Computed values

We ran PBEsol on CsKSSe in P3m1, #156 and found that its bulk modulus is 16 GPa.

When Y3Zn in Cmmm, #65 is calculated with r2SCAN, the bulk modulus is 45 GPa.

When Sc4CSe3 in I4/mmm, #139 is calculated with r2SCAN, the bulk modulus is 91 GPa.

We ran PBEsol on Fe3Ir in Pmmn, #59 (remark: doubtful) and found that its bulk modulus is 236 GPa.

When In5PAs2Sb2 in Imm2 is calculated with PBEsol, the bulk modulus is 51 GPa.

When Sr2Ba3CaN2Sb2 in Fmmm, #69 is calculated with PBEsol, the bulk modulus is 47 GPa.

When In4GaScN6 in Pmm2, #25 is calculated with MACE-MPA-0 (machine-learned potential), the bulk modulus is 120 GPa.

When SrTl2S2 in R-3m, #166 is calculated with r²SCAN+rVV10, the bulk modulus is 29 GPa.